Simulation summary

Formula  Symmetry  Case  Theory  Mean width of the phonons, as a share of their frequency, at 300 K by the Boltzmann equation in HSE06 [%]  Share of the lattice thermal conductivity that is tunnelling between modes at 300 K by the Boltzmann equation in HSE06 [%]
Y<sub>4</sub>CuTe<sub>3</sub>  R-3m  temperature: 300  Boltzmann equation in the hybrid HSE06  1.78  9.51